Calculated properties

Ti3Mo2C2N3 in R3m, at 5 GPa by r²SCAN+SOC -> calculated band gap 0.00 eV
α-O in C2/m, -4.5% biaxial strain in the (100) plane, other dimensions held by HSE06+D3(BJ) (remark: doubtful: the cells may differ in a second way, such as a distortion that only some of them made, so their differences needn't come from the stated change) -> mean electron mass 2.20 m_e
Cu3Fe3C2 in No. 155 by PET-OMat-S (machine-learned potential) -> lowest optical phonon at the zone centre (negative if imaginary) 128.6 cm⁻¹
BiLi9Sb2 in No. 71, -0.75% isotropic strain within the (001) plane by mTASK -> hole mass (harmonic mean over directions) 0.311 m_e
SeO2 in No. 135 by PBE0 -> calculated smallest direct gap 6.056 eV, median energy of the optical transitions 9.443 eV
Al5Ti4Cu in No. 123 by DFT-LDA -> calculated band gap 0.00 eV
FeCo2Pt5Ni2 in P2/m by HSE -> calculated band gap 0.00 eV
Zn3SiS2F6 in No. 164 by r²SCAN+D3(BJ) -> volume 15.6 Å³/atom
AlGeSb in No. 164 by BLYP -> density of states within about 0.2 eV of the Fermi level 0.098 states/eV per atom
CuAgNi4 in No. 38 by EAM (force field) -> volume 12.5 Å³/atom
Hg2Cd2SeTe3 in No. 156 by Stillinger-Weber (force field) -> volume 32.4 Å³/atom
A7 Sb, +1.5% shear, axes [11-20] and [0001] by BEEF-vdW -> energy relative to the unstrained cell 0.490 meV/atom, shear stress 0.310 GPa
AlZn2NSe2 in No. 36 by TASK -> calculated smallest direct gap 3.259 eV
Be2SSe in I-42d by PET-OMAD-S (machine-learned potential) -> bulk modulus 84 GPa
LuAlB2O6 in R-3, +2.4% biaxial strain in the (0001) plane by HSE -> strain normal to the (0001) plane -2.055 %
Au2In2Sb in P-3m1, +2% biaxial strain in the (0001) plane, other dimensions held by r²SCAN (remark: doubtful) -> density of states within about 0.2 eV of the Fermi level 0.384 states/eV per atom
ordered PuAs0.75P0.25 in No. 221, +1.5% isotropic strain within the (001) plane by r²SCAN (remark: doubtful: the cells may be in different spin or electronic states, so their differences needn't come from the stated change) -> net moment 2.50 μB/atom
Ni5Si in No. 65, +1.6% isotropic strain within the (001) plane by GGA-PBEsol -> calculated band gap 0.00 eV
SnVS3Se in No. 156 by HSE06+D3(BJ) -> energy of formation -0.55 eV/atom
C16H28CuN2O2 in C2/c by HSE06+D3 -> largest spin moment on one atom 0.692 μB
CuPt2Si in No. 69 by GGA-PBEsol -> density of states within about 0.2 eV of the Fermi level 0.274 states/eV per atom
HfN in P63/mmc by DFT-LDA (remark: doubtful: the k-mesh, or the interpolation on it, may be too coarse) -> density of states within about 0.2 eV of the Fermi level 0.262 states/eV per atom, mean Fermi velocity 5.262 10⁵ m/s
AlCdZnRh4Ti in No. 99, +3% [001] uniaxial strain by r²SCAN -> density of states within about 0.4 eV of the Fermi level 0.292 states/eV per atom, energy relative to the unstrained cell 6.129 meV/atom, uniaxial stress, positive in tension 4.426 GPa
ZnBe2SSe2 in No. 36 by r²SCAN -> density 4.226 g/cm³, mean distance to the nearest neighbour 2.189 Å, lattice constant a 11.01 Å, lattice constant b 6.406 Å, lattice constant c 6.093 Å, mean distance from the Be site to its 4 nearest neighbours 2.210 Å
Sc5P4Se in No. 71 by r²SCAN -> density of states within about 0.2 eV of the Fermi level 0.181 states/eV per atom
W3Ti2Ta3 in No. 71 by HISS -> density of states within about 0.2 eV of the Fermi level 0.665 states/eV per atom
AuLa3N3 in No. 123, [100] axis strained by +2.25%, remaining dimensions unchanged by HSE -> calculated band gap 0.00 eV
HfLu2SrO6 in No. 148 by r²SCAN -> hole mass (harmonic mean over directions) 3.257 m_e, shear modulus (Hill average) 66.02 GPa, Young's modulus (Hill average) 168.6 GPa, elastic constant C11 252.3 GPa, elastic constant C12 106.1 GPa
delta-SnAu in P63/mmc by r²SCAN -> elastic Debye temperature 167.8 K
RuCo2NiAl4 in P4/mmm, +1.2% biaxial strain in the (100) plane by HSE -> density of states within about 0.2 eV of the Fermi level 0.218 states/eV per atom, spin polarisation near the Fermi level 10.56 %, largest spin moment on one atom 1.297 μB
perovskite CdCsF3 by MS-B86bl -> onset of strong absorption (10 per μm) 5.671 eV, reflectance at 589 nm 5.237 %, refractive index at 589 nm 1.593, extinction coefficient at 589 nm 0.000, refractive index at 193 nm 1.839, extinction coefficient at 193 nm 0.422
AlPSiS in P3m1 by r²SCAN+D3(BJ) -> calculated smallest direct gap 2.323 eV